Calculated properties

We ran r2SCAN+rVV10 on amorphous Ge20In20Te60 (remark: a learned potential made the glass) and found that its specific heat capacity in the harmonic approximation at 500 K is 0.217 J g⁻¹ K⁻¹ and its specific heat capacity in the harmonic approximation at 600 K is 0.217 J g⁻¹ K⁻¹. When amorphous Hf0.62Al0.27La0.11O1.81 is calculated with r2SCAN+rVV10 (remark: a learned potential made the glass), the specific heat capacity in the harmonic approximation at 100 K is 0.129 J g⁻¹ K⁻¹, the specific heat capacity in the harmonic approximation at 150 K is 0.195 J g⁻¹ K⁻¹, the specific heat capacity in the harmonic approximation at 200 K is 0.248 J g⁻¹ K⁻¹, the specific heat capacity in the harmonic approximation at 250 K is 0.289 J g⁻¹ K⁻¹, the specific heat capacity in the harmonic approximation at 300 K is 0.320 J g⁻¹ K⁻¹ and the specific heat capacity in the harmonic approximation at 400 K is 0.359 J g⁻¹ K⁻¹.